DFT results

decomposition of chemisorbed or physisorbed CH₂NH₂ to surface-bound CH₂NH and H on Al/Ru-terminated RuAl(110) | optB88-vdW//rev-vdW-DF2 (remark: not checked against measurements) | reaction energy (each species adsorbed separately) -0.36 eV
(100)-oriented Si₀.₅Ge₀.₅ with a 2×1 surface whose dimer atoms each carry one H, etch step (*Ge)(*GeH)(*Si)SiH → the surface without it + SiH2(g) (SiH2 leaving, with its neighbour's H), at the Si that starts bonded to H at 1.49, Si at 2.36, Ge at 2.40 and Ge at 2.45 Å, whose 2.40 Å bond breaks, whose 2.36 Å bond breaks, whose 2.45 Å bond breaks, 1.22 nm² cell | r2SCAN+rVV10 (remark: this method missed its lab check on desorption; for the first to leave a perfect terrace; one random arrangement of the alloy; other bonds change too) | reaction energy (to the separated products) 5.78 eV
otherwise adsorbate-free InP(110) surface, reaction C(CH3)3* → H* + CH2C(CH3)2(g) (β-hydride elimination; the group's β H atom goes to a surface P atom that is bonded to its site) at two bonded surface atoms (In-C(CH3)3 and bare P), cell cross-section 1.47 nm² parallel to the surface | r2SCAN+rVV10 (remark: not checked against measurements) | reaction energy (to the separated products) 1.11 eV
the reaction COOH* → CO2* + H* on Al-terminated NiAl(100) | optB88-vdW//rev-vdW-DF2 (remark: not checked against measurements) | reaction energy (each species adsorbed separately) -1.12 eV
cleavage of CHNH₂* into CHNH* + H* on a D0₂₃ ZrAl₃(110) slab terminated by Al | r2SCAN+rVV10//rev-vdW-DF2 (remark: not checked against measurements) | reaction energy (each species adsorbed separately) -0.53 eV
O-elimination step cyclo[C(CH₃)CH(O)CHCHCH]* → (MeCp)* + O* on an Ir(100) slab | r2SCAN+rVV10//rev-vdW-DF2 (remark: not checked against measurements) | reaction energy (each species adsorbed separately) -0.74 eV
surface reaction SiCl₃CH₃* → CH₃* + SiCl₃* on tetragonal MoSi₂(110) (Mo/Si termination) | rev-vdW-DF2 (remark: not checked against measurements) | reaction energy (each species adsorbed separately) 0.50 eV
Ge(111) with a full layer of F, one on each top Ge atom, etch step (*Ge)GeF3 + Cl2(g) → *GeCl + GeClF3(g) (Cl2 breaking the last Ge-Ge back bond; once the site has reacted with 2 F2), simulation cell with a 1.25 nm² cross-section parallel to the surface | r2SCAN+rVV10 (remark: not checked against measurements; an adsorbed atom starts beneath the surface) | reaction energy (from the separated reactants to the separated products) -2.32 eV
amorphous SiO₂ (low density), reaction Si-O + NH3 → Si-NH2 + H-O of one molecule with one Si-O bond, 3-bond average, typical sites | PBE0-D3(BJ) on r2SCAN+rVV10 geometries (remark: the same calculation in r2SCAN+rVV10 missed its lab check on reaction energies; the glass is a bond-switching model) | reaction energy (from the free gas and the empty glass, negative if favourable) 0.86 eV
MgAl₂O₄ (amorphous), reaction Al-O + HF → Al-F + H-O of one molecule with one Al-O bond, single site chosen for a low-energy product: bond length 1.75 Å, Al under attack bound to 4 O, departing O bound to 2 Al and 1 Mg with angles of 96° and 132° to that bond | PBE0-D3(BJ) on r2SCAN+rVV10 geometries (remark: the same calculation in r2SCAN+rVV10 missed its lab check on reaction energies; a learned potential made the glass; other bonds change too; the search is unsure in glasses with a metal; the molecule falls apart with no barrier; the attacked bond doesn't fully break; includes a lasting rearrangement of the glass) | reaction energy (from the free gas and the empty glass, negative if favourable) -2.06 eV
MoF₆* + BH₂* → MoF₅* + BH₂F* on Mo(111) | RPBE//rev-vdW-DF2 (remark: this method puts whole depositions too far uphill) | reaction energy (each species adsorbed separately) -0.91 eV
HCHO(ads) → CH₂(ads) + O(ads) on MeCp-covered Rh(111) (1.9 MeCp/nm²), 1.57 nm² of surface per periodic cell | r2SCAN+rVV10//rev-vdW-DF2 (remark: not checked against measurements; the slab's lower magnetic state isn't used) | reaction energy (each species adsorbed separately) -0.33 eV
unpassivated clean GaN(101̄0) surface, reaction Mg(C5H5)2(g) → MgC5H5* + C5H5* (dissociative adsorption; MgC5H5 goes to the N atom and C5H5 to the Ga atom) at two top atoms that face each other across a trough (bare Ga and bare N), cell cross-section 1.32 nm² parallel to the surface | r2SCAN+rVV10 (remark: not checked against measurements) | reaction energy (from the separated reactants to the product) -2.47 eV
SiH₃CH₃(ads) → SiH₂CH₃(ads) + H(ads) on C54-TiSi₂(131) (Si/Ti termination, a < b < c) | r2SCAN+rVV10//rev-vdW-DF2 (remark: not checked against measurements) | reaction energy (each species adsorbed separately) -0.67 eV
SiClOC(CH₃)(CHC(CH₃)(O))* → SiOC(CH₃)(CHC(CH₃)(O))* + Cl* on Co/Si-terminated CoSi₂(110) | RPBE//rev-vdW-DF2 (remark: not checked against measurements) | reaction energy (each species adsorbed separately) 0.28 eV
amorphous SiO_x network with stoichiometry x = 1.75 (represented by Si₄₀O₇₀), reaction Si-O + HBr → Si-Br + H-O of one molecule with one Si-O bond, a single typical 1.63 Å bond between the attacked Si (bound to 4 O) and the leaving O (bound to 2 Si, bond angle 137°) | r2SCAN on r2SCAN+rVV10 geometries (remark: the same calculation in r2SCAN+rVV10 missed its lab check on reaction energies; the glass is a bond-switching model) | reaction energy (from the free gas and the empty glass, negative if favourable) 1.76 eV
the reaction CH3CH* → CH3C* + H* on Al/Cu-terminated η2-CuAl(001) (axes b < c < a) | RPBE//rev-vdW-DF2 (remark: not checked against measurements) | reaction energy (each species adsorbed separately) 0.62 eV
La₂O₃ (amorphous), reaction La-O + CH3OH → La-OCH3 + H-O of one molecule with one La-O bond, single representative site, r(La–O) = 2.41 Å, 6 O on the attacked La, 4 La on the leaving O, angles to the bond 95°/98°/110° | r2SCAN on r2SCAN+rVV10 geometries (remark: the same calculation in r2SCAN+rVV10 missed its lab check on reaction energies; a learned potential made the glass; other bonds change too; the search is unsure in glasses with a metal; the molecule falls apart with no barrier; the attacked bond doesn't fully break; the search may have missed a lower form) | reaction energy (from the free gas and the empty glass, negative if favourable) 1.08 eV
organosilicate glass (SiCOH) with one methyl group to three Si (modelled as Si30C10O55H30), reaction Si-CH3 + CH3OH → Si-OCH3 + CH4 of one molecule with one Si-CH3 bond, lowest found in a search over such bonds | r2SCAN+rVV10 (remark: this method missed its lab check on reaction energies; the glass is a bond-switching model) | reaction energy (from the free gas and the empty glass, with the by-product removed to the gas, negative if favourable) -1.41 eV
reaction Ru(dmbd)(CO)3* → Ru(CH3C(CH)C(CH2)CH3)(CO)3* + H* on Ru(10-15), dmbd: 2,3-dimethylbutadiene | RPBE//rev-vdW-DF2 (remark: this method puts whole depositions too far uphill) | reaction energy (each species adsorbed separately) -0.88 eV
dissociation step *SiCl₂(CH₃)₂ → *SiCl₂CH₃ + *CH₃ on the (111) facet of Cu | optB88-vdW//rev-vdW-DF2 (remark: not checked against measurements) | reaction energy (each species adsorbed separately) 0.63 eV
the reaction SiH3Br* → SiH3* + Br* on Si-terminated ZrSi2(021) (axes c < a < b) | rev-vdW-DF2 (remark: not checked against measurements) | reaction energy (each species adsorbed separately) -1.67 eV
Ge(001)-(2×1), bare except at the reaction site, reaction Br* + H* → HBr(g) (recombinative desorption) at facing atoms of two dimer rows (Ge-Br and Sn-H), cell cross-section 2.56 nm² parallel to the surface | HSE06-D3(BJ)//r2SCAN+rVV10 (remark: not checked against measurements) | reaction energy (to the separated products) 1.42 eV | reaction energy (to the adsorbed products, before desorption) 0.94 eV | desorption energy of the gaseous product 0.49 eV
elementary step cyclo[C(CH₃)(NCH₃)N(CH₃)SiH]* → cyclo[C(CH₃)(NCH₃)N(CH₃)Si]* + H* on the Co(0001) surface | RPBE//rev-vdW-DF2 (remark: not checked against measurements) | reaction energy (each species adsorbed separately) -0.40 eV
reaction Al(CH3)* → Al* + CH3* on Al/Rh-terminated RhAl(110) precovered with 5.9 Al(CH3) per nm², 1.01 nm² of surface per periodic cell | optB88-vdW//rev-vdW-DF2 (remark: this method puts whole depositions too far uphill; the layer rearranges into a higher form than its reference, and a lower one may exist) | reaction energy (each species adsorbed separately) 1.73 eV
loss of the acetylacetonate ligand from Al(acac)I2* giving AlI₂* + acac* on Al-terminated Ni₂Al₃(101̄1), acac: acetylacetonate | optB88-vdW//rev-vdW-DF2 (remark: this method puts whole depositions too far uphill) | reaction energy (each species adsorbed separately) 0.05 eV
reaction Ta(NH3)Cp(CO)2* → Ta(NH2)Cp(CO)2* + H* on N-terminated ε-TaN(10-11) | optB88-vdW//rev-vdW-DF2 (remark: this method puts whole depositions too far uphill; a bond is so stretched that an adsorbate may be little more than its pieces; a pose with a barely broken bond is lower) | reaction energy (each species adsorbed separately) -1.42 eV
amorphous sp²-bonded BN, reaction B-N + H2S → B-SH + H-N of one molecule with one B-N bond, at one 1.48 Å bond picked for a low transition state and for a low product, with the attacked B bonded to 3 N, and the leaving N to 3 B at angles of 102° and 143° to the bond | r2SCAN+rVV10 (remark: this method missed its lab check on reaction energies; the glass is a bond-switching model; other bonds change too) | reaction energy (from the free gas and the empty glass, negative if favourable) -2.03 eV
hydroxylated rutile SnO₂(110) with 4.7 terminal OH and 4.7 μ-OH per nm², reaction O-H* + O-Sn(tBu)(NMe2)2* → (O)2Sn(tBu)(NMe2)* + HNMe2 (later ligand exchange; following O-H* + Sn(tBu)(NMe2)3 → O-Sn(tBu)(NMe2)2* + HNMe2; the grafted Sn is bonded to one O of the surface), cell cross-section 1.29 nm² parallel to the surface | r2SCAN+rVV10 (remark: not checked against measurements; sensitive to the slab's thickness) | reaction energy (to the separated products) 0.33 eV | reaction energy (to the separated products, at the best site found) 0.16 eV | reaction energy (to the adsorbed products, before desorption) -0.50 eV | desorption energy of the gaseous product 0.83 eV
amorphous Si₂N₂O terminated with 1.7 NH₂, 3.4 OH and 3.4 NH groups per nm², etch step (*O)Si(OH)3 + H2O(g) + H2O(g) → *OH + H2O(g) + Si(OH)4(g) (H2O breaking the last Si-O back bond, with a second H2O as the proton's relay; once the site has reacted with 2 H2O), Si center with Si-O distances of 1.62, 1.63, 1.63 and 1.68 Å before reaction, 1.68 Å bond cleaved, 1.18 nm² simulation cell | HSE06-D3(BJ)//r2SCAN+rVV10 (remark: not checked against measurements; its edge-sharing tetrahedra may be unusually reactive; one patch of a glass that a learned potential made; one site of one small amorphous model; the surface is metastable, as it has a lower form) | reaction energy (from the separated reactants to the separated products) -0.91 eV | reaction energy (from the separated reactants to the adsorbed products, before desorption) -2.20 eV | desorption energy of both gaseous products 1.29 eV
CH₂NH₂* → CH₂* + NH₂* on Si-terminated Mo₅Si₃(110) | optB88-vdW//rev-vdW-DF2 (remark: not checked against measurements) | reaction energy (each species adsorbed separately) -0.95 eV
phosphosilicate glass with one P to eight Si (modelled as Si32P4O74), reaction P=O + H2 → P(H)-OH of one molecule with one P=O bond, at one 1.45 Å bond picked as typical, with the attacked P bonded to O at 1.45, O at 1.57, O at 1.58 and O at 1.58 Å, and the double bond's O to 1 P | r2SCAN on r2SCAN+rVV10 geometries (remark: the same calculation in r2SCAN+rVV10 missed its lab check on reaction energies; the glass is a bond-switching model) | reaction energy (from the free gas and the empty glass, negative if favourable) 0.64 eV